First-principles data

formula	space group	case	theory	remark	result
PbSnSTe	R3m	-	revTPSS	-	calculated smallest direct gap 0.276 eV
chalcopyrite CdGeAs₂	-	(110)-oriented surface, t_film = 8.4 Å	revTPSS	-	electron affinity 4.34 eV
HfO2	P42/nmc	(100) surface, 10.8 Å film	r2SCAN	doubtful: the cells may differ in a second way, such as a distortion that only some of them made, so their differences needn't come from the stated change	surface energy 1.27 J/m²
TaNb2Ru9	P-3m1	(0001) surface, 13.3 Å film	PBEsol	-	surface energy 2.57 J/m²